Calculated properties

ThPt2 in I4/mmm | SOGGA | ΔEf: -1.2 eV per atom
In3AlN2AsP in P1 | DFT-PBEsol | ΔEf: -0.1 eV per atom
TiTaIn2 in P4/mmm | r2SCAN-L (remark: doubtful: it includes the strain energy of another functional's geometry) | ΔEf: 0.0 eV per atom
TaSnS4 in C2/m, sheet, 1 layer | rev-vdW-DF2 | ΔEf: -0.7 eV per atom
MnFe4Co2 in R3m | DFT-PBEsol (remark: doubtful) | ΔEf: 0.0 eV per atom
Ba2Sr3Ca in Amm2 | DFT-PBEsol | ΔEf: 0.0 eV per atom
WRu5Si4 in P4/mmm | DFT-HSE06 | ΔEf: -0.7 eV per atom
RhCo in P-3m1 | SevenNet-0 (machine-learned potential) | ΔEf: 0.1 eV per atom
Mg2Hg2SeTe3 in Pm | WC (remark: doubtful: it includes the strain energy of another functional's geometry) | ΔEf: -0.5 eV per atom
HfZrTi2Ni4Si4 in Cm | DFT-HSE06 (remark: doubtful: it includes the strain energy of another functional's geometry) | ΔEf: -0.3 eV per atom
Ga2SiSe in I-42d | DFT-r2SCAN | ΔEf: -0.3 eV per atom
CdAl4SbAs2PSe in Pm | WC (remark: doubtful: it includes the strain energy of another functional's geometry) | ΔEf: -0.4 eV per atom